Calculated properties

Cs2Rb3CuSb2 (R3m) by PBEsol => electron effective mass 0.19 m_e
Bi2O2BrI (P4mm), sheet, 2 layers by HSEsol => electron effective mass 0.23 m_e